Computed values

Crystal & Space group & Theory & ΔH$_f$ [eV per atom] \\
\hline
Janus SnSSe & P3m1 & PBE+D3(BJ) & -0.45 \\